First-principles data

r2SCAN + spin-orbit coupling predicts that RuPdPt6 (P4/mmm) has an orbital moments (spins along a, Ru) of 0.075 μB and an orbital moments (spins along c, Ru) of 0.085 μB.